Calculated properties

Sc4Sb3Te (space group Cmmm, No. 65) | r2SCAN+rVV10 | bulk modulus B 72 GPa
barium triselenide (space group P-42_1m, No. 113) | r2SCAN+rVV10 | bulk modulus B 37 GPa
Y3Pt2Ge3 (space group Cmcm, No. 63) | r2SCAN | bulk modulus B 110 GPa
AcMgAgAs2 (space group P3m1, No. 156) | r2SCAN | bulk modulus B 65 GPa